Within HSE06 ΔSCF on r²SCAN+rVV10 geometries, a C atom (in CH3; bonded to 3 H, and to Si of the surface) of reacted AlMe2(OiPr) (split into C4H10AlFO (with F from the slab, on F) and CH3 (on Si)) on β-Si3N4(0001) carrying 6.0 F nm⁻² and 6.0 NH nm⁻² (adsorption density 0.67 nm⁻²) (remark: not checked against measurements; other products may be lower) is found to have a core-level C 1s binding-energy shift (relative to C bonded to 3 H and Al in gaseous AlMe2(OiPr)) of -0.38 eV. Within r²SCAN ΔSCF on r²SCAN+rVV10 geometries, a C atom (bonded to 3 H and Al, and to Hf of the surface) of intact adsorbed AlMe3 on amorphous HfO2 with 6.7 F per nm² (coverage 0.84 per nm²) (remark: not checked against measurements; one small patch, and a learned potential made the glass; the surface is metastable, as it has a lower form) is found to have a core-level C 1s binding-energy shift (relative to C bonded to 3 H and Al in gaseous AlMe3) of -0.28 eV, an initial-state part of the C 1s shift (relative to C bonded to 3 H and Al in gaseous AlMe3) of 1.14 eV and a final-state (screening) part of the C 1s shift (relative to C bonded to 3 H and Al in gaseous AlMe3) of -1.42 eV. A C atom (bonded to 3 H and Al; C-Al 1.98 Å; one of 2 alike) of intact adsorbed AlMe3 on low quartz SiO2(10-10) with 7.6 vicinal hydroxyls per nm² (adsorption density 0.76 nm⁻²) was studied in r²SCAN ΔSCF on r²SCAN+rVV10 geometries (remark: not checked against measurements), where its core-level C 1s binding-energy shift (relative to C bonded to 3 H and Al in gaseous AlMe3) equals -0.70 eV, its initial-state part of the C 1s shift (relative to C bonded to 3 H and Al in gaseous AlMe3) equals 0.00 eV and its final-state (screening) part of the C 1s shift (relative to C bonded to 3 H and Al in gaseous AlMe3) equals -0.70 eV. Within r²SCAN ΔSCF on r²SCAN+rVV10 geometries, a C atom (in C3H9Si; bonded to 3 H and Si; one of 3 alike) of reacted SiMe3(OMe) (split into C3H9Si (on O) and CH3O (on Zr)) on bare monoclinic ZrO2(-111) (coverage 0.75 per nm²) (remark: not checked against measurements; other products may be lower) is found to have a core-level C 1s binding-energy shift (relative to C bonded to 3 H and Si in gaseous SiMe3(OMe)) of -0.25 eV, an initial-state part of the C 1s shift (relative to C bonded to 3 H and Si in gaseous SiMe3(OMe)) of 0.81 eV and a final-state (screening) part of the C 1s shift (relative to C bonded to 3 H and Si in gaseous SiMe3(OMe)) of -1.06 eV.